{"compound": "GeSi2O6", "space_group": "C222", "method": "PBEsol", "calculated band gap Eg [eV]": 4.60}